DFT results

As measured, unstrained GeS2 (phase not stated) has a band gap of 3.4 eV. With TPSSh, we obtain for GeS2 (P21/c) (in the SiS2 lattice) a calculated Eg of 3.0 eV.
Calculations on Sc3InN4 (Pm-3m) (at 3 GPa) with GW (G0W0 from HSE06) yield a calculated minimum direct band gap of 1.644 eV.
Calculations on ordered Ga1.5Al0.5NAs (Fmm2) with r2SCAN meta-GGA yield a ρ of 5.291 g cm⁻³, an average distance from each atom to its closest neighbor of 2.103 Å, a lattice parameter along the a axis of 7.140 Å, a b of 7.205 Å, a length of lattice vector c of 10.10 Å and an avg. NN distance at the N site (4 neighbors) of 2.047 Å.
With HSE06 hybrid DFT, we obtain for CaAuPdGe2 (I-4m2) a density of states within about 0.2 eV of the Fermi energy of 0.347 states/eV per atom.
With DFT-LDA, we obtain for F6Rb2Ti (Fm-3m) (in the Cs2TiF6 lattice) a calculated minimum direct band gap of 5.227 eV.
Calculations on AlAs3BGa (P3m1) (-1.5% isotropic strain within the (0001) plane) with SevenNet-0 (machine-learned potential) yield an E_strain of 3.712 meV/atom and a mean in-plane stress (negative in compression) of -1.998 GPa.
With r2SCAN meta-GGA, we obtain for Be4CN8Si3 (C2) (uniaxial [001] strain of -1.2%) a static εr of 9.
With MACE-MPA-0 (machine-learned potential), we obtain for NiAs-type IrSb (uniaxial [1-100] strain of +1.2%) a cell volume per atom of 20 A^3/atom.
Calculations on GeHNa (P21/m) (in the NaSnH lattice) with AM05 yield a calculated Eg of 0.0 eV.
Calculations on Hf3Ir2Cu (P4/mmm) with SevenNet-l3i5 (machine-learned potential) (remark: doubtful: it relaxed to a cell whose proportions differ from the given one's by over 8%) yield a B0 of 167 GPa.
With DFT (PBEsol), we obtain for BaZn2AlSn (Fmm2) a density of states within about 0.4 eV of the Fermi energy of 0.340 states/eV per atom.
With SG4, we obtain for CuNaS (P-6m2) a formation enthalpy of -0.6 eV per atom.
Calculations on AgAuCuPSe4 (I-4) with HSE06 hybrid DFT (remark: doubtful) yield a hole conductivity effective mass (directional harmonic mean) of 0.249 m₀.
Calculations on S2TeY2 (Immm) with DD-r²SCANH yield a calculated minimum direct band gap of 3.371 eV.
With DFT (PBEsol), we obtain for Al3P2Sb (I-4m2) (in the Al3P2As lattice) an average distance from each atom to its closest neighbor of 2.368 Å and an avg. NN distance at the Sb site (4 neighbors) of 2.539 Å.
Calculations on Al3RuSn2Y3 (P-62m) (in the Sc3RuAl3Sn2 lattice) with optB88-vdW yield a density of states within about 0.2 eV of the Fermi energy of 0.393 states/eV per atom.